Computed values

At the r2SCAN on r2SCAN+rVV10 geometries level, a free-standing ZrO$_2$ slab (parent phase: polar orthorhombic Pca21, orientation: (100), cation layers: 6) (polar axis c, 1×2 cell, bare) (remark: not checked against measurements) shows a surface energy (mean of both faces) of 1.5 J/m², an energy relative to the bulk monoclinic (P21/c) phase of 452.8 meV per cation, an energy of the crystal that it was cut from relative to the bulk monoclinic (P21/c) phase of 50.0 meV per cation and a magnitude of the difference between its faces' vacuum levels of 0.00 eV.

At the r2SCAN on HSE06 geometries level, B on C's site in 4H-SiC (P63mc) (4H polytype, charge +1, spin 1, on the quasi-cubic site of C, about Cs symmetry, nucleus: Si with 4 C at 1.88 to 1.90 Å, 3.21 Å from the atom with the most spin) (remark: the ground state is unsure; the isotropic part lacks core polarization) shows an isotropic ²⁹Si hyperfine coupling a of 4.47 MHz and an axial ²⁹Si hyperfine coupling b (A∥ = a + 2b) of 0.55 MHz.

According to r2SCAN, C (Fd-3m) (in shear on (111) along [11-2], other stresses relaxed) (remark: this method missed its lab check) has an ideal shear strength (first peak of the true stress) of 96.9 GPa and a ratio of the ideal strength to the shear modulus of 0.184.

According to ωB97M-V//r2SCAN+rVV10, the reaction Si2H6 → SiH2(SiH3)* + H* (opening one of the surface's Si-O bonds) on dried amorphous SiO2, with strained, exposed Si and 1.4 free OH per nm² (1.45 nm² cell) (remark: r2SCAN+rVV10 missed its lab check on barriers; a lower, reacted state exists; one patch of a glass that a learned potential made; the slab has a lower form) has an activation barrier (from the adsorbed state) of 0.42 eV.

At the DD-PBE0 level, interstitial oxygen in amorphous indium gallium oxide (In:Ga = 2:1) (Fermi level at the conduction band minimum, against ½O2) (remark: a learned potential made the glass; not checked against measurements, and a related check on crystals missed) shows a standard deviation over sites of the formation energy (charge 0) of 0.23 eV and a standard deviation over sites of the formation energy (charge -2) of 0.35 eV.

At the r2SCAN+SOC + Boltzmann transport with a constant mean free path level, CaPtSb (Pnma) (r2SCAN structure, axes b < a < c) (remark: the same calculation in r2SCAN missed its lab check; a component's sign depends on the scattering that is assumed; so anisotropic that a polycrystal's value can lie far from the mean) shows an ordinary weak-field Hall coefficient at 295 K (negative if electron-like) (field along a) of 5.81 ×10⁻¹⁰ m³/C, an ordinary weak-field Hall coefficient at 295 K (negative if electron-like) (field along b) of -2.67 ×10⁻¹⁰ m³/C, an ordinary weak-field Hall coefficient at 295 K (negative if electron-like) (field along c) of 2.79 ×10⁻¹⁰ m³/C and an ordinary weak-field Hall coefficient at 295 K (negative if electron-like) (averaged over directions) of 1.98 ×10⁻¹⁰ m³/C.

According to r2SCAN+rVV10 with PBEsol's Born charges and ε∞, rutile TiO$_2$ with 2 Ga_Ti and 1 V_O per 8-f.u. cell (lowest arrangement found, (101) film clamped to the lattice of SnO2, space group P1, the ideal rutile cell's axes, single domain at 0 K and fixed strain) (remark: this method missed its lab check; for one orientation of the dopants; the cell is polar, so this may be a frozen ferroelectric's response; undoped rutile TiO2 comes out much too soft) has a permittivity between fields of ±1 MV/cm (normal to the film) of 65.7, a polarization induced by 1 MV/cm (normal to the film, in the stiffer sense) of 4.63 μC/cm² and an energy density stored at 1 MV/cm (normal to the film, in the stiffer sense) of 2.27 J/cm³.

According to CCSD(T)//ωB97X-D3(BJ), the OAc⁺ (isomerized) + Pt + 2e⁻ channel in electron-impact ionization of gas-phase Pt(OAc) (remark: not checked against measurements; a ground state's spin is unsure) has a thermochemical threshold energy at 0 K of 10.71 eV.

According to transition-state theory on r2SCAN+rVV10, the reaction Mo(CO)6 → MoC6O6(NH2)* (in which the surface's Si-N bond parts, with what it took from the surface in brackets) at a full inhibitor layer of butanoic acid (bound by nPrCOOH + NH2* → C4H7O2* + NH3; 4.3 per nm²) on amorphous Si3N4 with 4.3 NH2 and 4.3 NH per nm² (1.16 nm² cell, gas at 10 Pa) (remark: not checked against measurements; an unconfirmed saddle; its edge-sharing tetrahedra may be unusually reactive; one patch of a glass that a learned potential made; the product can fall back, so it assumes a further step that takes 1 s; the slab has a lower form; with estimated vibrations) has a log10 of the net rate per site in s⁻¹, ignoring competing reactions (150 °C) of -22.2, a log10 of the net rate per site in s⁻¹, ignoring competing reactions (250 °C) of -19.2 and a log10 of the net rate per site in s⁻¹, ignoring competing reactions (350 °C) of -18.2.

According to r2SCAN, N on O's site next to a vacancy of In in bixbyite In2O3 (Ia-3) (charge +2, C1 symmetry, atom: the defect's N, with 2 O as neighbours) (remark: the defect has a further local mode, which wasn't calculated) has a single-atom (Einstein) wavenumber (stiffest axis, with all other atoms held) of 1010 cm-1, a single-atom (Einstein) wavenumber (middle axis, with all other atoms held) of 969 cm-1 and a single-atom (Einstein) wavenumber (softest axis, with all other atoms held) of 204 cm-1.

According to detailed balance with unit sticking on rev-vdW-DF2, surface-bound C$_2$H$_2$ on aluminum-terminated Al$_3$Ta(110) (remark: this method missed its lab check on binding energies) has a log10 of the desorption rate constant in s⁻¹ (200 °C) of -1.4, a log10 of the desorption rate constant in s⁻¹ (300 °C) of 1.8 and a log10 of the desorption rate constant in s⁻¹ (400 °C) of 4.0.

According to HISS, nitrogen vacancy near the interface of (0001)-oriented GaN with Al$_2$O$_3$ (1.5 Å into the GaN from interface 1, the Ga face, (0001), of GaN against Al2O3, total charge +1, reaction: the N vacancy + H2 → 2 H on its cations) (remark: one path at one site in one model; not checked against measurements) has a forward barrier of 0.91 eV, a reverse barrier of 2.01 eV and a reaction energy (final less initial state) of -1.10 eV.

According to r2SCAN, Cr at the Ga position ($\mathrm{Cr_{Ga}}$) in alpha-gallium nitride (net spin 3 μB at charge 0 and 4 μB at charge -1) (remark: one charge would lose its carrier to a band; from an extrapolated curve; such barriers missed their lab check, and real ones can be far lower) has a classical capture barrier from the configuration-coordinate curves (hole capture at charge -1) of 1.76 eV.

According to r2SCAN, the N dopant at the O site of amorphous In-Zn-O with cation ratio In:Zn = 1:3 (at an O site originally bonded to Zn at 1.93 Å, Zn at 1.96 Å, In at 2.17 Å, Zn at 2.19 Å) (remark: a learned potential made the glass; not checked against measurements, and a related check on crystals missed; one site in one model) has a reaction energy of filling the O vacancy (negative if favourable) (from ½N2, charge 0 when empty and -1 when filled, Fermi level at the conduction band minimum) of 0.21 eV and a reaction energy of filling the O vacancy (negative if favourable) (from ½N2, charge +2 when empty and -1 when filled, Fermi level at the conduction band minimum) of 1.33 eV.

At the B2GP-PLYP-D3(BJ)//ωB97X-D3(BJ) level, the gas-phase dissociative ionization e⁻ + InMe2(NHtBu) → InMe(NHtBu)⁺ + CH3 + 2 e⁻ (remark: not checked against measurements) shows a thermochemical threshold energy at 0 K of 8.48 eV.

At the r2SCAN + defect scattering theory level, Pt on Ti's site in TiSi2 (Fddd) (with a the shortest axis and c the longest) (remark: not checked against measurements) shows a residual resistivity in the dilute limit (averaged over directions) of 37.0 μΩ cm per at.%, a residual resistivity in the dilute limit (along a) of 32.4 μΩ cm per at.%, a residual resistivity in the dilute limit (along b) of 39.4 μΩ cm per at.% and a residual resistivity in the dilute limit (along c) of 39.3 μΩ cm per at.%.

According to LAK on r2SCAN geometries, an O atom (bonded to 1 Ga and 3 Zn; 2.77 Å from the defect) at interstitial H (charge +1; as a hydroxyl; nearest metals Ga at 2.4 Å, Zn at 2.5 Å, Zn at 2.6 Å, Zn at 2.8 Å and Ga at 2.9 Å) in non-crystalline In–Ga–Zn oxide with [In]:[Ga]:[Zn] = 1:1:2 (remark: such values missed their lab check; a learned potential made the glass) has a quadrupole coupling C_Q of ¹⁷O of -3.04 MHz.

At the rev-vdW-DF2//r2SCAN+rVV10 level, the reaction O-H* + HfCl4 → O-HfCl3* + HCl (first ligand exchange) on hydroxyl-covered (0001) face of hexagonal La$_2$O$_3$ with an areal density of 10.0 OH nm⁻² (1.20 nm² cell) (remark: not checked against measurements) shows a reaction energy (from the separated reactants to the separated products, at the best site found) of -2.46 eV.

At the RPBE//r2SCAN+rVV10 level, the reaction Zr(acac)4* + 4 H* (on O) → Zr vacancy holding 4 H + Zr(acac)4(g) at a top Zr atom (originally bonded to 6 O) on bare m-ZrO$_2$($\bar{1}$11) surface (1.33 nm² cell) (remark: not checked against measurements; a state may be metastable; crowded by its periodic images) shows a desorption energy of the etch product of -1.14 eV.

At the ωB97M-V//ωB97X-D3(BJ) level, the gas-phase dissociation SeO2Br⁺ (rearranged) → SeOBr + O⁺ (remark: not checked against measurements) shows a dissociation energy at 0 K of 7.21 eV.

According to rev-vdW-DF2, atomic H on the Ru/Si-terminated CsCl-type RuSi(110) surface (1.4 H atoms/nm², most stable site) has a largest displacement of a host atom of 0.06 Å and a strain energy of the host lattice of 0.05 eV.

At the ωB97M-V//ωB97X-D3(BJ) level, the gas-phase dissociative ionization e⁻ + SiH2Et → SiH2⁺ + C2H5 + 2 e⁻ (remark: not checked against measurements) shows a thermochemical threshold energy at 0 K of 11.52 eV.

At the ωB97M-V//ωB97X-D3(BJ) level, gaseous GaCl3(OMe2) (name: trichloro(dimethyl ether)gallium) shows a Ga 4s share of the extra electron's orbital in the fragmented anion of 36 %, a Cl 3p share of the extra electron's orbital in the fragmented anion of 34 %, a Ga 4p share of the extra electron's orbital in the fragmented anion of 23 %, a share of the extra electron's orbital in the fragmented anion that lies outside the free atoms' occupied shells of 6 % and a root-mean-square radius of the extra electron's orbital in the fragmented anion of 2.0 Å.

According to r2SCAN, a-InGaZnO (In:Ga:Zn = 1:3:2) with one O atom replaced by N (at an O site originally bonded to Ga at 1.84 Å, Zn at 1.89 Å, In at 2.16 Å, Fermi level at the conduction band minimum, against ½N2 and ½O2) (remark: a learned potential made the glass; not checked against measurements, and a related check on crystals missed; a single hole may be bound too weakly; one site in one model; may include the glass's own relaxation) has a formation energy (charge 0) of 4.38 eV.